Relaxed structures from a DFT study of a Ge vacancy near the interface of SiO2 on relaxed Si0.25Ge0.75(001)

They can include metastable forms and reference structures, such as a clean host or a free molecule. Learned potentials proposed many of the starting structures, and made any amorphous part.

A periodic cell (Ge69H4O72Si66, charge +3, net moment 1 μB), relaxed in r2SCAN:
211
Lattice="11.2212 0 0 0 11.2212 0 0.0683 0.5976 30.4881" pbc="T T T"
O 10.609 5.625 0.104
Ge 1.68 7.52 0.361
O 3.538 11.224 0.398
Ge 6.667 1.2 0.471
O 5.292 9.364 0.5
O 11.115 0.645 0.59
Si 4.777 4.82 0.629
Si 6.653 6.393 0.63
Si 10.127 10.57 0.825
Si 9.663 4.579 0.898
Si 1.021 1.772 1.011
Ge 2.927 5.886 1.726
Si 5.886 8.387 1.662
Si 2.773 0.426 1.807
Ge 5.688 2.979 1.895
Ge 0.108 8.716 1.867
Ge 8.325 0.257 2.032
Ge 8.244 5.81 2.28
Ge 11.12 3.396 2.46
Ge 4.299 7.244 3.211
Ge 4.221 1.609 3.283
Ge 9.865 7.279 3.305
Ge 7.096 9.803 3.263
Ge 1.582 10.039 3.258
Ge 9.703 1.681 3.494
Ge 7.028 4.194 3.551
Ge 11.167 5.44 4.431
Ge 11.225 0.128 4.699
Ge 5.558 5.752 4.746
Si 2.886 8.566 4.674
Ge 5.593 11.233 4.67
Si 8.491 8.576 4.793
Si 2.954 2.821 4.884
Si 8.362 2.901 5.017
Ge 1.448 6.995 5.873
Ge 1.384 1.542 6.127
Si 9.819 4.322 6.149
Si 4.192 4.357 6.146
Ge 7.057 7.143 6.103
Si 4.196 9.905 6.108
Si 9.861 9.941 6.12
Ge 6.966 1.408 6.18
Ge 0.029 8.446 7.417
Ge 2.784 5.729 7.523
Ge 8.446 5.737 7.545
Ge 5.619 8.558 7.522
Ge 2.841 11.315 7.53
Ge 5.572 2.898 7.555
Ge 11.221 2.962 7.56
Ge 8.469 11.289 7.572
Ge 7.05 4.295 8.95
Ge 4.203 7.145 8.926
Ge 1.427 9.853 8.907
Ge 4.176 1.528 8.996
Ge 9.832 1.53 8.967
Ge 1.43 4.318 8.976
Ge 9.834 7.15 8.956
Ge 7.042 9.911 8.976
Si 8.459 2.928 10.381
Si 2.82 2.953 10.398
Ge 5.586 5.707 10.367
Ge 11.206 5.71 10.394
Si 2.838 8.536 10.376
Si 8.428 8.542 10.371
Ge 5.63 11.338 10.401
Ge 11.24 11.298 10.371
Ge 1.451 7.101 11.747
Ge 7.03 7.133 11.741
Si 4.229 9.908 11.729
Si 9.807 9.906 11.713
Ge 1.453 1.535 11.764
Ge 7.078 1.558 11.779
Si 4.205 4.312 11.755
Si 9.824 4.286 11.759
Ge 8.421 5.687 13.144
Ge 11.173 8.506 13.105
Ge 5.655 3.015 13.178
Ge 11.236 2.952 13.209
Ge 2.82 5.669 13.217
Ge 5.58 8.53 13.188
Ge 2.905 11.337 13.151
Ge 8.488 11.324 13.186
Ge 1.402 9.91 14.418
Ge 9.853 1.548 14.641
Ge 4.339 1.552 14.575
Ge 9.833 7.04 14.559
Ge 4.144 7.14 14.634
Ge 7.094 9.873 14.57
Ge 1.441 4.285 14.727
Ge 7.006 4.429 14.685
Si 8.503 8.486 15.946
Si 2.671 8.555 15.926
Si 2.887 2.821 16.046
Si 8.443 2.998 15.991
Ge 0.096 11.299 15.97
Ge 5.764 11.327 16.012
Ge 11.233 5.767 16.154
Ge 5.577 5.891 16.159
Si 2.061 0.813 17.149
Si 10.306 9.469 17.127
Ge 3.786 10.319 17.051
Si 7.238 1.525 17.343
Si 0.839 7.798 17.265
Si 4.267 4.264 17.373
Ge 9.911 4.16 17.528
Si 7.061 7.366 17.478
H 10.938 3.106 17.962
O 8.477 0.887 18.232
O 7.756 6.224 18.385
O 3.311 5.079 18.461
O 6.509 8.52 18.507
H 4.002 9.951 18.513
Si 5.554 2.64 18.557
O 9.876 9.9 18.651
O 1.884 0.775 18.797
O 1.042 7.684 18.9
O 4.389 1.565 18.983
Si 8.892 5.481 19.265
Si 9.021 11.078 19.373
O 0.912 5.201 19.621
Si 2.948 1.573 19.738
Si 2.41 4.625 19.744
O 2.318 3.04 19.794
O 9.967 6.593 19.761
O 6.221 3.222 19.901
Si 0.349 6.68 19.977
Si 6.659 9.182 19.996
O 7.678 10.434 20.004
O 9.989 0.61 20.44
O 5.203 9.696 20.511
O 8.166 4.819 20.553
Si 6.69 4.301 21.002
O 5.605 5.497 21.017
O 3.021 5.131 21.132
O 7.209 8.09 21.069
O 3.183 1.018 21.211
O 3.96 7.538 21.321
O 0.714 7.117 21.474
Si 4.238 6 21.715
Si 4.417 9.02 21.776
Si 10.544 11.467 21.938
O 10.046 9.944 22.141
O 3.121 9.858 22.228
O 0.93 11.479 22.197
O 6.741 3.533 22.399
Si 2.537 11.367 22.405
Si 6.966 8.077 22.682
O 9.837 1.234 22.996
O 5.544 8.838 22.955
Si 0.522 6.866 23.059
O 6.926 6.545 23.186
O 4.233 5.799 23.319
O 11.047 5.442 23.365
O 8.15 8.789 23.493
Si 9.711 9.161 23.507
O 10.726 7.942 23.664
O 3.062 0.682 23.837
O 1.938 6.968 23.819
Si 6.503 3.101 23.934
O 5.09 2.354 24.149
O 7.621 1.997 24.299
Si 9.232 1.969 24.3
O 9.736 3.48 24.29
Si 3.217 6.264 24.499
Si 10.128 4.985 24.615
Si 7.211 5.971 24.68
O 6.607 4.468 24.817
O 9.954 10.093 24.769
Si 4.03 1.406 24.915
O 8.814 5.9 24.853
O 2.796 4.961 25.351
O 3.944 7.337 25.463
O 9.699 1.265 25.682
O 6.557 7.025 25.74
O 3.102 2.375 25.822
O 4.763 11.577 25.934
O 10.987 5.064 25.983
Si 10.281 11.024 26.003
O 0.661 11.124 26.236
Si 3.21 3.857 26.441
Si 5.197 7.582 26.454
O 5.181 9.147 26.906
O 4.695 4.145 27.023
Si 4.514 10.6 27.21
O 9.622 10.353 27.33
O 2.914 10.514 27.445
Si 10.742 5.107 27.562
Si 1.471 11.182 27.632
O 2.253 3.935 27.731
O 5.042 6.675 27.799
O 9.23 5.592 27.915
O 1.46 1.47 28.195
O 10.993 3.638 28.232
Si 5.266 5.112 28.17
O 0.525 6.224 28.203
O 6.823 4.699 28.361
Si 1.238 3.016 28.561
O 5.079 11.196 28.645
Si 10.307 9.87 28.7
O 0.659 10.279 28.717
Si 8.097 5.408 29.036
O 10.26 8.28 28.976
Si 0.133 7.168 29.454
O 4.525 4.883 29.603
H 7.448 2.364 29.741
O 7.555 6.822 29.689
O 9.561 10.658 29.906
O 1.515 3.181 30.159
O 8.736 4.502 30.258
Si 5.068 11.389 30.26
H 2.755 9.162 30.374

A periodic cell (Ge69H4O72Si66, charge +4), relaxed in r2SCAN:
211
Lattice="11.2212 0 0 0 11.2212 0 0.0683 0.5976 30.4881" pbc="T T T"
O 10.658 5.626 0.105
Ge 1.64 7.638 0.286
O 3.538 11.226 0.398
Ge 6.662 1.209 0.464
O 5.29 9.375 0.505
O 11.104 0.65 0.568
Si 4.84 4.756 0.593
Si 6.675 6.4 0.612
Si 10.114 10.581 0.814
Si 9.686 4.58 0.878
Si 1.016 1.769 0.992
Ge 3.218 6.209 1.505
Si 5.92 8.407 1.648
Si 2.762 0.431 1.799
Ge 5.694 2.952 1.933
Ge 0.093 8.746 1.878
Ge 8.329 0.277 2.022
Ge 8.258 5.792 2.27
Ge 11.119 3.38 2.448
Ge 4.192 1.604 3.299
Ge 4.366 7.289 3.31
Ge 9.858 7.284 3.303
Ge 7.104 9.828 3.269
Ge 1.584 10.053 3.268
Ge 9.711 1.68 3.51
Ge 7.039 4.195 3.56
Ge 11.164 5.454 4.438
Ge 11.225 0.126 4.703
Si 2.871 8.589 4.693
Ge 5.586 11.24 4.677
Ge 5.581 5.713 4.778
Si 8.485 8.58 4.794
Si 2.935 2.813 4.908
Si 8.372 2.896 5.018
Ge 1.439 7.006 5.892
Ge 1.376 1.534 6.149
Ge 7.057 7.149 6.116
Si 4.196 9.914 6.124
Si 9.853 9.944 6.123
Ge 6.959 1.417 6.186
Si 9.82 4.326 6.154
Si 4.171 4.352 6.167
Ge 0.018 8.455 7.424
Ge 2.774 5.734 7.531
Ge 5.615 8.559 7.529
Ge 2.838 11.313 7.547
Ge 5.565 2.893 7.563
Ge 11.213 2.964 7.568
Ge 8.446 5.738 7.55
Ge 8.462 11.292 7.572
Ge 4.199 7.146 8.934
Ge 1.421 9.853 8.917
Ge 4.171 1.529 9.009
Ge 9.822 1.531 8.972
Ge 1.423 4.32 8.984
Ge 7.044 4.296 8.954
Ge 9.829 7.152 8.961
Ge 7.038 9.915 8.98
Si 8.451 2.927 10.387
Si 2.813 2.955 10.407
Ge 5.579 5.709 10.372
Ge 11.198 5.712 10.402
Si 2.831 8.536 10.382
Si 8.423 8.544 10.377
Ge 5.626 11.337 10.41
Ge 11.233 11.3 10.375
Ge 7.029 7.132 11.744
Si 4.224 9.905 11.732
Si 9.805 9.905 11.715
Ge 1.446 1.532 11.768
Ge 7.073 1.556 11.786
Si 4.203 4.309 11.76
Si 9.818 4.286 11.763
Ge 1.449 7.099 11.75
Ge 11.167 8.507 13.116
Ge 5.648 3.015 13.19
Ge 11.231 2.952 13.217
Ge 2.815 5.668 13.226
Ge 8.415 5.687 13.152
Ge 5.573 8.529 13.196
Ge 2.898 11.335 13.156
Ge 8.484 11.325 13.196
Ge 1.404 9.904 14.421
Ge 4.334 1.544 14.579
Ge 9.856 1.541 14.649
Ge 9.833 7.034 14.562
Ge 4.141 7.137 14.638
Ge 7.099 9.863 14.573
Ge 1.438 4.283 14.734
Ge 7.004 4.426 14.694
Si 2.67 8.552 15.936
Si 8.444 3.001 16.001
Si 8.501 8.478 15.956
Ge 0.094 11.293 15.98
Ge 5.758 11.318 16.019
Si 2.883 2.812 16.053
Ge 11.229 5.761 16.167
Ge 5.574 5.889 16.17
Si 10.304 9.462 17.136
Ge 3.787 10.31 17.065
Si 2.062 0.804 17.159
Si 7.243 1.515 17.339
Si 0.838 7.794 17.272
Si 4.257 4.264 17.375
Ge 9.912 4.153 17.546
Si 7.058 7.361 17.49
H 10.941 3.096 17.966
O 8.478 0.879 18.228
O 7.755 6.216 18.388
O 3.307 5.069 18.47
O 6.507 8.518 18.509
H 4.008 9.943 18.525
Si 5.551 2.635 18.555
O 9.872 9.894 18.655
O 1.883 0.767 18.803
O 1.045 7.682 18.902
O 4.384 1.569 18.985
Si 8.891 5.482 19.279
Si 9.018 11.074 19.379
O 0.908 5.201 19.624
Si 2.944 1.569 19.747
O 2.307 3.033 19.799
Si 2.403 4.618 19.755
O 9.967 6.597 19.76
O 6.241 3.224 19.88
Si 0.349 6.681 19.983
Si 6.656 9.181 20
O 7.671 10.434 20.003
O 9.986 0.61 20.439
O 5.199 9.692 20.511
O 8.167 4.821 20.566
Si 6.69 4.293 21.003
O 5.599 5.483 21.012
O 3.016 5.121 21.141
O 7.208 8.086 21.068
O 3.186 1.007 21.214
O 3.96 7.529 21.311
O 0.714 7.128 21.474
Si 4.236 5.993 21.715
Si 4.412 9.009 21.774
Si 10.541 11.464 21.937
O 10.034 9.944 22.14
O 3.113 9.844 22.224
O 0.928 11.469 22.189
O 6.726 3.51 22.391
Si 2.533 11.352 22.403
Si 6.963 8.069 22.681
O 9.845 1.236 22.996
O 5.538 8.827 22.953
Si 0.517 6.87 23.058
O 6.924 6.536 23.182
O 11.029 5.448 23.345
O 4.236 5.801 23.32
O 8.146 8.777 23.494
Si 9.704 9.16 23.507
O 10.729 7.95 23.67
O 3.056 0.664 23.836
O 1.931 6.955 23.821
Si 6.5 3.085 23.93
O 5.089 2.337 24.154
O 7.622 1.986 24.297
Si 9.233 1.969 24.297
O 9.728 3.483 24.285
Si 3.213 6.255 24.497
Si 10.121 4.989 24.6
Si 7.206 5.961 24.675
O 6.606 4.457 24.807
O 9.938 10.098 24.767
Si 4.026 1.387 24.911
O 8.808 5.898 24.859
O 2.802 4.945 25.343
O 3.929 7.327 25.472
O 9.707 1.273 25.682
O 6.545 7.008 25.741
O 3.096 2.354 25.821
O 4.751 11.554 25.933
O 11 5.072 25.959
Si 10.274 11.026 25.998
O 0.656 11.111 26.24
Si 3.219 3.838 26.427
Si 5.187 7.567 26.455
O 5.17 9.127 26.924
O 4.713 4.117 26.998
Si 4.504 10.584 27.211
O 9.608 10.359 27.327
Si 10.763 5.115 27.535
O 2.905 10.502 27.467
Si 1.463 11.177 27.634
O 2.276 3.928 27.729
O 5.035 6.649 27.801
O 9.26 5.62 27.904
Si 5.29 5.085 28.135
O 1.454 1.466 28.199
O 11.008 3.651 28.215
O 0.548 6.233 28.183
O 6.855 4.701 28.323
Si 1.247 3.017 28.549
O 5.078 11.19 28.644
Si 10.287 9.872 28.694
O 0.641 10.279 28.724
Si 8.118 5.415 29.007
O 10.245 8.277 28.972
Si 0.127 7.169 29.424
O 4.576 4.817 29.583
H 7.436 2.4 29.745
O 7.559 6.824 29.671
O 9.539 10.646 29.908
O 1.517 3.189 30.151
O 8.758 4.516 30.234
H 2.721 9.282 30.313
Si 5.066 11.398 30.252

A periodic cell (Ge69H4O72Si66, charge -4), relaxed in r2SCAN:
211
Lattice="11.2212 0 0 0 11.2212 0 0.0683 0.5976 30.4881" pbc="T T T"
O 10.508 5.567 0.072
O 10.77 0.37 0.226
O 3.437 0.042 0.344
Ge 6.568 1.205 0.571
Si 4.863 5.003 0.643
Ge 1.704 7.358 0.585
O 5.173 9.351 0.551
Si 6.739 6.495 0.674
Si 0.634 1.492 0.765
Si 9.92 10.325 0.845
Si 9.648 4.439 0.912
Si 2.539 0.525 1.688
Si 5.826 8.42 1.758
Ge 5.54 3.054 1.878
Ge 2.872 5.56 1.948
Ge 0.084 8.67 1.965
Ge 8.217 0.168 2.099
Ge 11.176 3.179 2.254
Ge 8.289 5.755 2.294
Ge 3.189 2.698 2.599
Ge 4.26 7.173 3.25
Ge 1.603 10.074 3.293
Ge 9.706 1.632 3.428
Ge 9.845 7.26 3.438
Ge 6.83 9.935 3.427
Ge 6.974 4.183 3.571
Ge 0.172 5.56 4.455
Ge 0.013 0.14 4.705
Si 2.919 8.596 4.721
Ge 5.554 5.713 4.801
Si 8.402 8.634 4.808
Ge 5.301 0.37 4.883
Si 3.463 2.318 4.916
Si 8.432 2.921 4.962
Ge 1.412 7.113 5.98
Ge 1.518 1.5 6.116
Si 9.917 4.394 6.085
Ge 7.068 7.126 6.141
Si 9.864 9.945 6.137
Ge 7.022 1.502 6.243
Si 4.241 4.221 6.17
Si 4.196 9.924 6.208
Ge 0.07 2.975 7.479
Ge 2.81 5.704 7.454
Ge 8.506 5.709 7.542
Ge 0.061 8.526 7.506
Ge 5.643 8.547 7.537
Ge 5.665 2.961 7.65
Ge 2.794 11.265 7.628
Ge 8.496 11.317 7.561
Ge 9.878 1.564 8.942
Ge 4.207 7.12 8.924
Ge 4.204 1.534 9.009
Ge 1.453 4.333 8.966
Ge 7.113 4.339 9.037
Ge 9.843 7.171 8.977
Ge 7.066 9.931 8.98
Ge 1.411 9.881 9.057
Si 8.521 2.939 10.388
Si 2.846 2.97 10.388
Ge 5.613 5.734 10.381
Ge 11.232 5.713 10.382
Si 2.869 8.509 10.386
Si 8.443 8.566 10.381
Ge 5.649 11.341 10.405
Ge 11.233 11.355 10.412
Si 4.243 9.914 11.741
Si 9.81 9.939 11.744
Ge 1.456 1.586 11.782
Ge 7.1 1.571 11.785
Si 4.225 4.33 11.769
Si 9.849 4.313 11.78
Ge 1.462 7.113 11.766
Ge 7.033 7.169 11.762
Ge 8.43 5.706 13.137
Ge 11.19 8.519 13.087
Ge 2.917 11.369 13.106
Ge 0.04 2.993 13.222
Ge 5.67 3.026 13.17
Ge 2.839 5.68 13.211
Ge 5.601 8.556 13.195
Ge 8.493 11.343 13.192
Ge 1.406 9.948 14.404
Ge 4.336 1.57 14.578
Ge 9.854 1.588 14.641
Ge 9.839 7.074 14.564
Ge 4.145 7.168 14.636
Ge 7.09 9.911 14.6
Ge 1.469 4.312 14.742
Ge 7.009 4.442 14.699
Si 8.529 8.514 15.943
Si 2.667 8.58 15.917
Si 8.42 2.993 15.996
Ge 0.099 11.331 15.962
Ge 5.775 11.37 16.02
Si 2.911 2.858 16.065
Ge 11.251 5.809 16.134
Ge 5.57 5.898 16.146
Ge 3.778 10.36 17.033
Si 2.058 0.852 17.136
Si 10.328 9.492 17.117
Si 0.836 7.82 17.243
Si 7.234 1.527 17.365
Si 4.275 4.289 17.395
Si 7.059 7.393 17.415
Ge 9.903 4.196 17.481
H 10.899 3.165 18.045
O 8.481 0.949 18.342
O 7.718 6.294 18.425
Si 5.57 2.669 18.521
O 3.296 5.108 18.514
O 6.505 8.569 18.464
H 3.95 9.998 18.51
O 9.937 9.947 18.675
O 1.878 0.817 18.813
O 1.055 7.704 18.908
O 4.398 1.61 19.014
Si 8.886 5.51 19.212
Si 9.058 11.096 19.391
Si 2.955 1.603 19.727
O 0.886 5.221 19.698
Si 2.389 4.645 19.766
O 9.947 6.624 19.775
O 2.307 3.061 19.895
O 6.264 3.168 19.917
Si 6.686 9.179 19.944
Si 0.327 6.721 19.959
O 7.756 10.382 20.067
O 10.009 0.625 20.506
O 8.172 4.854 20.536
O 5.249 9.718 20.513
Si 6.73 4.264 20.977
O 5.58 5.405 21.047
O 7.16 8.01 20.99
O 3.206 1.015 21.205
O 2.974 5.163 21.178
O 4.017 7.524 21.305
O 0.657 7.213 21.467
Si 4.237 5.976 21.719
Si 4.463 9.011 21.747
Si 10.591 11.489 21.977
O 3.169 9.843 22.222
O 10.059 9.987 22.216
O 0.98 11.444 22.219
O 6.877 3.507 22.391
Si 2.591 11.357 22.393
Si 6.956 7.981 22.594
O 5.585 8.81 22.93
Si 0.514 6.93 23.043
O 9.975 1.29 23.067
O 6.879 6.464 23.127
O 11.004 5.516 23.325
O 4.226 5.804 23.331
O 8.188 8.617 23.37
Si 9.679 9.15 23.528
O 3.122 0.661 23.829
O 1.948 7 23.763
O 10.799 8.032 23.75
Si 6.603 3.069 23.913
O 5.258 2.195 24.055
Si 9.402 1.993 24.407
O 7.793 2.08 24.371
O 9.979 3.479 24.472
Si 3.219 6.335 24.491
Si 10.174 5.056 24.641
Si 7.165 5.939 24.64
O 6.553 4.441 24.793
O 8.765 5.835 24.783
O 9.608 10.073 24.813
Si 4.1 1.421 24.882
O 2.785 5.099 25.414
O 3.953 7.468 25.369
O 3.215 2.543 25.611
O 9.831 1.204 25.749
O 6.536 7.044 25.653
O 11.027 5.379 25.957
Si 10.205 10.879 26.046
O 4.731 11.647 25.999
O 0.594 10.704 26.122
Si 3.249 3.929 26.429
Si 5.2 7.658 26.393
O 5.234 9.222 26.818
O 4.709 4.243 27.024
Si 4.486 10.613 27.252
O 9.556 10.28 27.391
O 2.879 10.406 27.359
Si 10.771 5.154 27.546
Si 1.403 11.024 27.507
O 1.351 1.398 27.675
O 2.259 3.818 27.666
O 5.001 6.77 27.715
O 10.944 3.565 27.873
O 9.268 5.641 27.888
Si 5.284 5.231 28.178
Si 1.129 2.866 28.311
O 6.856 4.887 28.251
O 0.652 6.043 28.324
Si 10.292 9.715 28.736
O 0.592 10.325 28.711
O 4.999 11.168 28.684
O 10.463 8.124 28.77
Si 8.129 5.515 29.044
O 4.554 5.044 29.584
Si 0.237 7.059 29.553
O 7.635 6.942 29.676
H 7.316 2.316 29.784
O 1.289 2.825 29.886
O 9.392 10.207 29.968
O 8.672 4.502 30.189
Si 4.989 11.395 30.347
H 2.687 9.02 30.44

A periodic cell (Ge69H4O72Si66, charge -4), relaxed in r2SCAN:
211
Lattice="11.2212 0 0 0 11.2212 0 0.0683 0.5976 30.4881" pbc="T T T"
O 10.519 5.515 0.001
O 11.102 0.421 0.424
O 3.523 11.189 0.429
Ge 1.75 7.375 0.514
O 5.292 9.304 0.502
Ge 6.655 1.177 0.561
Si 4.749 4.892 0.719
Si 6.683 6.377 0.708
Si 0.898 1.624 0.945
Si 9.657 4.411 0.873
Si 10.091 10.421 0.872
Si 5.843 8.334 1.73
Si 2.721 0.433 1.838
Ge 5.642 2.987 1.929
Ge 0.111 8.628 1.935
Ge 2.716 5.538 1.956
Ge 8.328 0.178 2.084
Ge 11.19 3.304 2.318
Ge 8.334 5.745 2.273
Ge 4.216 7.145 3.185
Ge 4.107 1.695 3.348
Ge 7.039 9.766 3.316
Ge 1.587 10.018 3.304
Ge 9.742 1.665 3.437
Ge 9.963 7.154 3.421
Ge 7.038 4.198 3.575
Ge 0.248 5.391 4.482
Ge 5.548 11.299 4.649
Ge 0.034 0.165 4.71
Si 2.687 3.17 4.699
Si 2.908 8.546 4.702
Ge 5.541 5.719 4.757
Si 8.519 8.544 4.793
Si 8.449 2.917 4.976
Ge 1.403 7.084 5.985
Ge 6.984 1.463 6.145
Ge 1.484 1.609 6.09
Si 4.166 4.302 6.144
Si 9.907 4.372 6.13
Ge 7.067 7.119 6.105
Si 4.215 9.924 6.109
Si 9.878 9.96 6.123
Ge 5.608 2.945 7.533
Ge 0.027 2.954 7.527
Ge 8.483 5.719 7.535
Ge 2.821 5.76 7.493
Ge 0.061 8.545 7.483
Ge 5.639 8.558 7.497
Ge 2.832 11.329 7.512
Ge 8.467 11.321 7.527
Ge 4.213 7.162 8.933
Ge 4.202 1.549 8.969
Ge 9.841 1.552 8.955
Ge 1.45 4.34 8.955
Ge 7.077 4.307 8.975
Ge 9.842 7.182 8.954
Ge 1.452 9.921 8.978
Ge 7.059 9.928 8.957
Ge 5.608 5.727 10.344
Si 8.49 2.946 10.374
Si 2.846 2.975 10.372
Ge 11.226 5.721 10.363
Si 2.866 8.551 10.373
Si 8.442 8.566 10.362
Ge 5.64 11.35 10.369
Ge 11.241 11.347 10.379
Si 4.218 4.34 11.75
Ge 1.463 7.126 11.74
Ge 7.03 7.159 11.735
Si 4.243 9.936 11.732
Si 9.816 9.936 11.72
Ge 1.451 1.59 11.764
Ge 7.086 1.573 11.77
Si 9.836 4.316 11.756
Ge 5.662 3.034 13.149
Ge 8.425 5.706 13.124
Ge 11.188 8.518 13.073
Ge 2.906 11.373 13.105
Ge 0.033 3 13.204
Ge 2.834 5.687 13.198
Ge 5.599 8.556 13.173
Ge 8.495 11.342 13.169
Ge 1.399 9.947 14.398
Ge 4.331 1.586 14.564
Ge 9.852 1.589 14.622
Ge 9.833 7.074 14.551
Ge 4.145 7.173 14.624
Ge 7.093 9.908 14.582
Ge 1.461 4.318 14.728
Ge 7.002 4.445 14.683
Si 8.522 8.513 15.939
Si 2.662 8.58 15.911
Si 8.423 2.998 15.979
Ge 0.094 11.336 15.954
Ge 5.769 11.368 15.999
Si 2.898 2.865 16.057
Ge 11.246 5.811 16.126
Ge 5.572 5.906 16.14
Ge 3.774 10.361 17.023
Si 2.054 0.855 17.132
Si 10.325 9.493 17.106
Si 0.833 7.819 17.247
Si 7.228 1.537 17.347
Si 4.274 4.29 17.38
Si 7.061 7.391 17.429
Ge 9.902 4.196 17.473
H 10.903 3.162 18.023
O 8.46 0.937 18.324
O 7.724 6.287 18.431
Si 5.563 2.673 18.519
O 3.309 5.101 18.514
O 6.511 8.557 18.491
H 3.96 10 18.499
O 9.919 9.939 18.662
O 1.879 0.816 18.81
O 1.045 7.698 18.914
O 4.4 1.603 19.009
Si 8.888 5.496 19.216
Si 9.048 11.093 19.378
Si 2.958 1.596 19.727
O 0.901 5.211 19.693
Si 2.404 4.639 19.768
O 9.951 6.604 19.785
O 2.319 3.056 19.898
O 6.233 3.191 19.918
Si 0.332 6.705 19.968
Si 6.689 9.179 19.968
O 7.749 10.391 20.07
O 10.011 0.617 20.483
O 8.174 4.835 20.537
O 5.25 9.718 20.531
Si 6.719 4.278 20.979
O 5.601 5.45 21.049
O 7.178 8.033 21.033
O 3.204 1.006 21.205
O 2.996 5.158 21.176
O 4.001 7.535 21.312
O 0.665 7.174 21.482
Si 4.245 5.991 21.722
Si 4.456 9.017 21.764
Si 10.583 11.475 21.959
O 3.16 9.848 22.236
O 10.072 9.962 22.188
O 0.971 11.457 22.223
O 6.829 3.52 22.395
Si 2.583 11.363 22.403
Si 6.964 8.011 22.638
O 9.928 1.26 23.039
O 5.571 8.812 22.954
Si 0.517 6.907 23.062
O 6.91 6.494 23.174
O 4.242 5.819 23.333
O 11.019 5.495 23.374
O 8.176 8.689 23.42
Si 9.697 9.161 23.527
O 10.783 8.009 23.739
O 3.117 0.668 23.837
O 1.95 6.987 23.787
Si 6.568 3.079 23.918
O 5.181 2.28 24.091
O 7.708 2.009 24.324
Si 9.321 1.977 24.356
O 9.82 3.49 24.354
Si 3.22 6.3 24.502
Si 10.145 5.023 24.658
Si 7.19 5.954 24.684
O 6.607 4.442 24.811
O 8.793 5.892 24.842
O 9.725 10.109 24.793
Si 4.085 1.414 24.913
O 2.786 5.018 25.361
O 3.938 7.404 25.43
O 9.78 1.252 25.724
O 3.168 2.459 25.721
O 6.527 7.029 25.707
O 11.006 5.166 25.997
Si 10.242 10.953 26.036
O 4.788 11.622 25.975
O 0.635 10.889 26.134
Si 3.22 3.899 26.448
Si 5.183 7.618 26.453
O 5.208 9.189 26.857
O 4.684 4.22 27.029
O 2.905 10.49 27.349
Si 4.516 10.62 27.256
O 9.6 10.319 27.367
Si 1.437 11.106 27.542
Si 10.753 5.145 27.604
O 2.228 3.887 27.688
O 4.991 6.726 27.775
O 1.364 1.453 27.865
O 9.235 5.625 27.892
O 10.968 3.617 28.142
O 6.836 4.809 28.24
Si 5.266 5.173 28.213
O 0.599 6.182 28.233
Si 1.19 2.936 28.478
Si 10.315 9.79 28.739
O 0.646 10.29 28.678
O 5.035 11.178 28.685
O 10.355 8.198 28.881
Si 8.091 5.461 29.04
Si 0.201 7.113 29.54
O 4.559 4.941 29.625
O 7.54 6.858 29.685
H 7.389 2.271 29.765
O 9.51 10.475 29.94
O 1.516 2.928 30.033
O 8.654 4.46 30.183
H 2.654 9.072 30.322
Si 5.066 11.363 30.355
